crystal, case, theory, remark, result
(111) surface of TiN with a full oxygen overlayer where the next nitrogen layer would lie and hydrogen on every third oxygen atom, "Hf atom (in C12H35HfN4; bonded to 4 N, and to O of the surface) of reacted Hf(NEtMe)4 (turned into C12H35HfN4 (with H3 from the slab, on O)), 0.62 nm⁻² coverage", r2SCAN+rVV10, an idealized termination; other products may be lower, minimum Hf–N bond length 2.08 Å; longest Hf-N bond distance 2.25 Å; Hf–O bond length to the surface 2.05 Å; height h above the top non-H atom of the adsorbate-free slab 2.3 Å
bare GaAs(110), "Hf atom (bonded to 4 N, and to As of the surface) of intact adsorbed Hf(NMe2)4, coverage 0.74 per nm²", r2SCAN+rVV10, -, minimum Hf–N bond length 2.01 Å; longest Hf-N bond distance 2.22 Å; Hf–As bond length to the surface 2.86 Å; height h above the top non-H atom of the adsorbate-free slab 2.4 Å
clean Ta(110), "Hf atom (bonded to 3 N, H and C, and to Ta of the surface) of intact adsorbed HfCp(NMe2)3, 0.81 nm⁻² coverage", r2SCAN+rVV10, "partly dissociated, with a bond stretched by over 18%", minimum Hf–N bond length 2.09 Å; longest Hf-N bond distance 2.19 Å; bonded Hf–H distance 2.11 Å; bonded Hf–C distance 2.50 Å; Hf–Ta bond length to the surface 3.01 Å; height h above the top non-H atom of the adsorbate-free slab 2.6 Å